Task: estimate the r2SCAN+rVV10 result for ordered InSb₀.₅As₀.₅ [P3m1].
Answer: bulk modulus 51 GPa

Task: estimate the r2SCAN+U result for FeCdBiSrO₆ [R3].
Answer: bulk modulus 143 GPa

Q: What does r2SCAN give for Co₂LuCaC₂ [P4̄m2]?
A: The bulk modulus is 112 GPa.

Q: What does r2SCAN give for La₂SrTe₄ [I4̄2d]?
A: The bulk modulus is 45 GPa.

Q: What does r2SCAN give for Mn₃Mo₂Ge [P6₃/mmc]?
A: The bulk modulus is 173 GPa.

Task: estimate the r2SCAN result for NiY₇B₁₃ [P6̄].
Answer: bulk modulus 155 GPa

Task: estimate the r2SCAN result for Fe₅MnBi₃BaK₂O₁₅ [Pmmn].
Answer: bulk modulus 124 GPa

Q: What does r2SCAN give for CrIn₃Mg₂S₈ [R3̄m]?
A: The bulk modulus is 75 GPa.

Q: What does r2SCAN give for Ti₃MgK₄S₈ [R3̄m]?
A: The bulk modulus is 57 GPa.

Q: What does r2SCAN give for Mn₄WTa₃ [Im3̄m]?
A: The bulk modulus is 268 GPa.

Task: estimate the r2SCAN+U result for FeY₃O₆ [Cmc2₁].
Answer: bulk modulus 148 GPa

Task: estimate the r2SCAN+U result for layered lithium chromium oxide [R3̄m].
Answer: bulk modulus 139 GPa
Measurements on it find a bulk modulus of 161 GPa.